Sc6O (Pnma)
functional: r²SCAN
average Bader charge of Sc: 0.30 e
average Bader charge of O: -1.61 e

Zn7CuLa2 (P-4m2)
functional: r²SCAN
average Bader charge of La: 1.49 e
average Bader charge of Cu: -0.44 e
average Bader charge of Zn: -0.36 e

Ru2MnCr (Amm2)
functional: r²SCAN
average Bader charge of Cr: 0.61 e
average Bader charge of Mn: 0.41 e
average Bader charge of Ru: -0.51 e

Ir2Sc7S2 (Imm2)
functional: r²SCAN
average Bader charge of Sc: 1.40 e
average Bader charge of Ir: -3.22 e
average Bader charge of S: -1.68 e

Ir3RuCa2Ge4 (P-4m2)
functional: r²SCAN
average Bader charge of Ca: 1.45 e
average Bader charge of Ru: -0.47 e
average Bader charge of Ir: -1.20 e
average Bader charge of Ge: 0.29 e

LiGeF5 (C2/c)
functional: r²SCAN
average Bader charge of Li: 0.92 e
average Bader charge of Ge: 2.83 e
average Bader charge of F: -0.75 e

YMgGa2 (P4/mmm)
functional: r²SCAN
average Bader charge of Y: 1.39 e
average Bader charge of Mg: 1.42 e
average Bader charge of Ga: -1.41 e

mercury pyroantimonate (Hg2Sb2O7) (Fd-3m)
functional: r²SCAN
average Bader charge of Hg: 1.14 e
average Bader charge of Sb: 3.15 e
average Bader charge of O: -1.22 e

EuHfB2O6 (R-3)
functional: r²SCAN
average Bader charge of Eu: 1.69 e
average Bader charge of Hf: 2.79 e
average Bader charge of B: 2.42 e
average Bader charge of O: -1.55 e

RuCrO4 (I41md)
functional: r2SCAN+U
average Bader charge of Cr: 1.97 e
average Bader charge of Ru: 2.11 e
average Bader charge of O: -1.02 e

TaTi3 (Pmm2)
functional: r²SCAN
average Bader charge of Ti: 0.54 e
average Bader charge of Ta: -1.61 e

LaCeZn2As2O2 (P4mm)
functional: r²SCAN
average Bader charge of La: 2.01 e
average Bader charge of Ce: 2.01 e
average Bader charge of Zn: 0.51 e
average Bader charge of As: -1.19 e
average Bader charge of O: -1.34 e

Sn2Rb2Te3 (C2/c)
functional: r2SCAN+rVV10
average Bader charge of Rb: 0.79 e
average Bader charge of Sn: 0.57 e
average Bader charge of Te: -0.91 e

Nb2Se9 (C2/c)
functional: r2SCAN+rVV10
average Bader charge of Nb: 1.50 e
average Bader charge of Se: -0.33 e

TiTcCoSn (F-43m)
functional: r²SCAN
average Bader charge of Ti: 1.36 e
average Bader charge of Tc: -0.93 e
average Bader charge of Co: -0.58 e
average Bader charge of Sn: 0.14 e

AgBS4O14 (P21/c)
functional: r²SCAN
average Bader charge of Ag: 0.87 e
average Bader charge of B: 2.45 e
average Bader charge of S: 3.95 e
average Bader charge of O: -1.37 e

Sr4Al6O12S (I-43m)
functional: r²SCAN
average Bader charge of Sr: 1.63 e
average Bader charge of Al: 2.57 e
average Bader charge of O: -1.70 e
average Bader charge of S: -1.55 e

Sn4InMg8 (Pm-3m)
functional: r²SCAN
average Bader charge of Mg: 1.49 e
average Bader charge of In: -1.04 e
average Bader charge of Sn: -2.71 e

La2ReO5 (I4/m)
functional: r²SCAN
average Bader charge of La: 2.20 e
average Bader charge of Re: 1.93 e
average Bader charge of O: -1.27 e

LaLiCs2I6 (P-3m1)
functional: r2SCAN+rVV10
average Bader charge of Cs: 0.86 e
average Bader charge of Li: 0.90 e
average Bader charge of La: 1.83 e
average Bader charge of I: -0.74 e

Al12ZrMg16 (R3m)
functional: r²SCAN
average Bader charge of Mg: 1.37 e
average Bader charge of Zr: 0.61 e
average Bader charge of Al: -1.88 e

WTe4Cl (P-1)
functional: r2SCAN+rVV10
average Bader charge of W: 0.83 e
average Bader charge of Te: -0.05 e
average Bader charge of Cl: -0.64 e

Au5Cu2La5 (C2/m)
functional: r²SCAN
average Bader charge of La: 1.52 e
average Bader charge of Cu: -0.42 e
average Bader charge of Au: -1.35 e

Cu3Pt3Pd2 (C2/m)
functional: r²SCAN
average Bader charge of Pd: -0.05 e
average Bader charge of Pt: -0.31 e
average Bader charge of Cu: 0.34 e